HSE03 run on BaSe2S (P-421m) finished: computed lowest direct band-gap energy E_dir = 1.835 eV
HSE06 run on CaNbO4 (P-1) finished: computed lowest direct band-gap energy E_dir = 4.789 eV
PBEsol run on CsScCdCl6(11-20) surface (P312), 6.7 Å thin film finished: computed lowest direct band-gap energy E_dir = 3.636 eV
HSE06 run on K2CdSbH (P21/m) finished: computed lowest direct band-gap energy E_dir = 1.549 eV
MS2 run on Ga3NPAs (Imm2), (100) surface, 7.4 Å film (remark: doubtful: the gap is so narrow that the bands may be crossed or inverted) finished: computed lowest direct band-gap energy E_dir = 0.142 eV
HSE06 run on ZnMoO4(001) surface (P2/c), 7.3 Å thin film finished: computed lowest direct band-gap energy E_dir = 4.043 eV [expt.: bulk ZnMoO4 (wolframite, P2/c): band gap = 3.22 eV]
HSE06 run on CdHgOSe(100) surface (Pca21), 16.7 Å thin film finished: computed lowest direct band-gap energy E_dir = 0.889 eV
HSE12s run on Ca2PF (Pmmn), (010) surface, 4.2 Å film finished: computed lowest direct band-gap energy E_dir = 0.850 eV